Simulation summary

compound  symmetry  system  functional  theoretical smallest valence-to-conduction band gap at the same k-point [eV]
In2AlN3  P3m1  -  HSE06  1.384
HfSnO4  Cmmm  -  r2SCAN  3.072
HfSn3O8  C222  -  PBE0@PBE  5.022
Ge2Bi3SbTe8  -  freestanding sheet, +1.5% in-plane biaxial strain  r2SCAN  1.175